Simulation summary

Compound; System; Functional; Remark; Result
native oxide of molybdenum, modeled as amorphous MoO3 with 4.1 OH per nm²; "reaction O-H* + MoCl5 → O-MoCl4* + HCl at a full inhibitor layer of aniline (bound by aniline + OH* → C6H6N* + H2O; 2.7 per nm²), less one molecule per cell,, A = 1.46 nm² per cell"; r2SCAN+rVV10; "not checked against measurements; from a constrained structure, not a true saddle; one patch of a glass that a learned potential made; the constraint may raise the top"; "apparent barrier (transition state vs. separated reactants) -0.81 eV; ETS − EIS, with the adsorbed state as initial state (IS) 1.06 eV; ΔETS, inhibited minus uninhibited surface, each at its best site -0.51 eV"
clean TiN (100) facet; "reaction Ru(chd)(CO)3 → C9H7O3Ru* + H* (by C-H scission, on the surface's metal atoms; Ru(chd)(CO)3 = tricarbonyl(1,3-cyclohexadiene)ruthenium) at a full inhibitor layer of butanethiol (bound by BuSH → C4H9S* + ½ H2; 5.6 per nm²), A = 1.78 nm² per cell"; r2SCAN+rVV10; "not checked against measurements; from a constrained structure, not a true saddle; the inhibitors move aside, over an unknown barrier; the reference layer relaxed to a lower form"; "apparent barrier (transition state vs. separated reactants) 5.10 eV; ΔETS, inhibited minus uninhibited surface, each at its best site 5.45 eV"
amorphous SiO2 with 4.1 OH per nm²; "reaction Mo(cht)(CO)3 → Mo(cht)(CO)2* + CO (Mo(cht)(CO)3 = tricarbonyl(cycloheptatriene)molybdenum) at a full inhibitor layer of bis(dimethylamino)dimethylsilane (bound by SiMe2(NMe2)2 + H* → SiC4H12N* + C2H7N; 2.1 per nm²), less one molecule per cell,, 1.45 nm² cell"; optB88-vdW//r2SCAN+rVV10; "not checked against measurements; a lower path may exist; an unconfirmed saddle; one patch of a glass that a learned potential made; the reference layer relaxed to a lower form; the slab has a lower form"; "apparent barrier (transition state vs. separated reactants) 0.74 eV; ETS − EIS, with the adsorbed state as initial state (IS) 1.78 eV; ΔETS, inhibited minus uninhibited surface, each at its best site 0.33 eV"
amorphous HfO2 with 6.7 OH/nm²; "reaction O-H* + HfCpCl3 → O-Hf(C5H5)Cl2* + HCl (HfCpCl3 = trichloro(cyclopentadienyl)hafnium) at a full inhibitor layer of bis(dimethylamino)dimethylsilane (bound by SiMe2(NMe2)2 + H* → SiC4H12N* + C2H7N; 1.7 per nm²), A = 1.19 nm² per cell"; optB88-vdW//r2SCAN+rVV10; "not checked against measurements; from a constrained structure, not a true saddle; one patch of a glass that a learned potential made"; "apparent barrier (transition state vs. separated reactants) -0.48 eV; ETS − EIS, with the adsorbed state as initial state (IS) 0.25 eV; ΔETS, inhibited minus uninhibited surface, each at its best site 0.71 eV"
bare Ru(0001) surface; "reaction [C6H13S]* + HfCl4 → Cl* + [C6H13S]HfCl3 at a full inhibitor layer of hexanethiol (bound by HexSH → C6H13S* + ½ H2; 5.7 per nm²), A = 1.57 nm² per cell"; optB88-vdW//r2SCAN+rVV10; "not checked against measurements; from a constrained structure, not a true saddle; the top may be a constrained point on the way into the layer"; apparent barrier (transition state vs. separated reactants) 2.48 eV
amorphous Si3N4, surface groups: 4.3 NH2/nm² + 4.3 NH/nm²; "reaction N-H* + HfCp(OMe)3 → N-Hf(C5H5)(OMe)2* + MeOH (HfCp(OMe)3 = (cyclopentadienyl)trimethoxohafnium) at a full inhibitor layer of acetylacetone (enol) (bound by Hacac + NH2* → C5H7O2* + NH3; 3.4 per nm²), A = 1.16 nm² per cell"; rev-vdW-DF2//r2SCAN+rVV10; "not checked against measurements; from a constrained structure, not a true saddle; its edge-sharing tetrahedra may be unusually reactive; one patch of a glass that a learned potential made; the slab has a lower form"; "apparent barrier (transition state vs. separated reactants) 3.95 eV; ETS − EIS, with the adsorbed state as initial state (IS) 4.74 eV; ΔETS, inhibited minus uninhibited surface, each at its best site 4.33 eV"
amorphous SiOCN with 11% H (modelled as Si40O40N18C10H14); reaction Si-N + HF → Si-F + H-N of one molecule with one Si-N bond, mean over 2 typical bonds; rev-vdW-DF2 on r2SCAN+rVV10 geometries; "barely checked against measurements; the glass is a bond-switching model; probably about 0.2 eV too low, to judge by coupled cluster on molecules; the molecule may have easier ways to react; at some sites the attacked bond doesn't fully break"; "transition-state energy relative to the gas-phase molecule and pristine glass 1.05 eV; barrier height from the molecule's lowest-energy configuration adjacent to the bond 1.31 eV"
amorphous Al2O3 with 7.2 OH/nm²; "reaction Mo(CO)6 → Mo(CO)5* + CO at a full inhibitor layer of (dimethylamino)trimethylsilane (bound by SiMe3(NMe2) + H* → SiC3H9* + C2H7N; 2.7 per nm²), A = 1.11 nm² per cell"; HSE06-D3(BJ)//r2SCAN+rVV10; "not checked against measurements; from a constrained structure, not a true saddle; one patch of a glass that a learned potential made; the slab has a lower form"; "apparent barrier (transition state vs. separated reactants) 1.53 eV; ETS − EIS, with the adsorbed state as initial state (IS) 2.24 eV"